First-principles data

MgGeN2 (I-42d)
functional: r²SCAN
magnetic moment: 0.00 μ_B/atom

tin telluride (Sn5Te6) (R-3m, rhombohedral)
functional: r²SCAN
magnetic moment: 0.00 μ_B/atom

lanthanum bismuth selenide (LaBiSe3) (Cmcm, orthorhombic)
functional: r2SCAN+rVV10
magnetic moment: 0.00 μ_B/atom

calcium vanadium oxide (Ca10V6O25) (P-6, hexagonal)
functional: r²SCAN
magnetic moment: 0.00 μ_B/atom

radium bismuth oxide (Ra8Bi10O27) (R-3, rhombohedral)
functional: r²SCAN
magnetic moment: 0.00 μ_B/atom

Hf3CS3 (P21/m)
functional: r2SCAN+rVV10
magnetic moment: 0.00 μ_B/atom

sodium gallium telluride (NaGaTe2) (I4/mcm, tetragonal)
functional: r2SCAN+rVV10
magnetic moment: 0.00 μ_B/atom

bismuth osmium oxide (Bi6OsO12) (P-1, triclinic)
functional: r²SCAN
remark: the magnetic order is undecided
magnetic moment: 0.00 μ_B/atom

magnesium nickel niobium oxide (Mg2NiNb2O8) (C2/c, monoclinic)
functional: r2SCAN+U
remark: the magnetic order is undecided
magnetic moment: 0.15 μ_B/atom

Ag2 Cd1 S4 Si1 (I-42m, tetragonal)
functional: r2SCAN+rVV10
magnetic moment: 0.00 μ_B/atom

tin niobium oxide (SnNbO4) (Cm, monoclinic)
functional: HSEsol
magnetic moment: 0.00 μ_B/atom

Cr4 Se8 Si1 (F-43m, cubic)
functional: r²SCAN
magnetic moment: 0.00 μ_B/atom

intermetallic SrPd2Au4 (I4/mmm, tetragonal)
functional: r²SCAN
magnetic moment: 0.00 μ_B/atom

Co2 O10 P3 (P-1, triclinic)
functional: r2SCAN+U
magnetic moment: 0.00 μ_B/atom

Mg3PtCu2 (P-3m1)
functional: r²SCAN
magnetic moment: 0.00 μ_B/atom

strontium selenide (Sr4Se3) (Pm-3m, cubic)
functional: r²SCAN
magnetic moment: 0.00 μ_B/atom

La4Nb3VO16 (P-4)
functional: r2SCAN+rVV10
magnetic moment: 0.00 μ_B/atom

yttrium copper gold antimonide (Y4Cu2AuSb8) (P-4m2, tetragonal)
functional: r2SCAN+rVV10
magnetic moment: 0.00 μ_B/atom

intermetallic SrCa3Cu (P21/m, monoclinic)
functional: r²SCAN
magnetic moment: 0.00 μ_B/atom

manganese platinum selenide (MnPt2Se6) (C2/m, monoclinic)
functional: r²SCAN
remark: the magnetic order is undecided
magnetic moment: 0.38 μ_B/atom

niobium carbide (Nb3C2) (P-3m1, trigonal)
functional: r2SCAN+rVV10
magnetic moment: 0.00 μ_B/atom

L1₂-ordered Pt3Ag
functional: r²SCAN
magnetic moment: 0.00 μ_B/atom

nickel gallium oxide (Ni2GaO4) (Fd-3m, cubic)
functional: r²SCAN
magnetic moment: 0.43 μ_B/atom

Ba2Te (R-3m)
functional: r²SCAN
magnetic moment: 0.00 μ_B/atom